First-principles data

PBEsol run on NaBeSb (space group P-6m2) finished: energy of formation = -0.14 eV per atom
r²SCAN run on Heusler YAu2In finished: energy of formation = -0.78 eV per atom
PBEsol run on TiPdSi (space group P-6m2) finished: energy of formation = -0.82 eV per atom
r²SCAN run on Al5AsSb4 (space group I-4m2) finished: energy of formation = -0.32 eV per atom
r²SCAN run on Ni2AuAl (space group P4/mmm) finished: energy of formation = -0.36 eV per atom
r2SCAN+SOC run on NaAcPH (space group P4/nmm) (remark: doubtful: it includes the strain energy of another functional's geometry) finished: energy of formation = -0.95 eV per atom
r2SCAN+D3(BJ) run on AlNbO4 (space group I-4m2), initial space group Imm2 finished: energy of formation = -3.01 eV per atom
PBEsol run on Cd2SeTe (space group Pmmn) finished: energy of formation = -0.36 eV per atom
optB88-vdW run on Ga7N3As4 (space group R3) (remark: doubtful: it includes the strain energy of another functional's geometry) finished: energy of formation = -0.25 eV per atom
MACE-MPA-0 (machine-learned potential) run on MnCd3Se4 (space group P-42m) finished: energy of formation = -0.59 eV per atom
RPA@r2SCAN run on Sc2HfN (space group Immm) finished: energy of formation = -0.92 eV per atom
r²SCAN run on Cd2Ge2P3Sb (space group C2) finished: energy of formation = -0.10 eV per atom
r²SCAN run on Hf4PbSiAs6 (space group I-42m) finished: energy of formation = -0.64 eV per atom
r²SCAN run on KOsF6 (space group R-3) finished: energy of formation = -2.41 eV per atom
HSE06 run on Ni3Ag3Sn2 (space group P-6m2) finished: energy of formation = 0.08 eV per atom
HSE06 run on CaAg2Se2 (space group P-3m1) finished: energy of formation = -0.99 eV per atom
PBEsol run on CsSn2F5 (space group I4/mmm) finished: energy of formation = -2.38 eV per atom
PBEsol run on LaIr2B2C (space group I4/mmm) finished: energy of formation = -0.57 eV per atom
MS0 run on WNi3In2 (space group P4/mmm) finished: energy of formation = 0.03 eV per atom
PET-OMat-S (machine-learned potential) run on In2AlGaNSb3 (space group Pmm2) finished: energy of formation = 0.08 eV per atom
RPA@PBEsol run on MoZrCrRu (space group P4mm) (remark: doubtful: it includes the strain energy of another functional's geometry) finished: energy of formation = -0.08 eV per atom
revTPSS run on K2Li2SrP2 (space group R-3m) (remark: doubtful: it includes the strain energy of another functional's geometry) finished: energy of formation = -0.66 eV per atom
PET-OMat-S (machine-learned potential) run on Si3P4 (space group P63/m) finished: energy of formation = 0.07 eV per atom
PET-OMat-S (machine-learned potential) run on Ca2Mg3Pd2 (space group C2/m) finished: energy of formation = -0.53 eV per atom
r²SCAN run on MgSnZn2Te4 (space group I-4) finished: energy of formation = -0.49 eV per atom
r²SCAN run on Ni4SiGe (space group Imma) finished: energy of formation = -0.34 eV per atom
LDA run on VB3 (space group C2/m) finished: energy of formation = -0.56 eV per atom
LDA run on V3CrSe8 (space group P-3m1) (remark: doubtful: it includes the strain energy of another functional's geometry) finished: energy of formation = -0.58 eV per atom
HSE06 run on ScIr3B2 (space group P6/mmm) finished: energy of formation = -0.79 eV per atom
rVV10 run on NbPtS2Se2 (space group P-3m1) finished: energy of formation = -0.69 eV per atom
PBEsol run on CuBi3O6 (space group P2/m) finished: energy of formation = -1.06 eV per atom
OFR2 run on MgCu4Sn (space group F-43m) finished: energy of formation = -0.12 eV per atom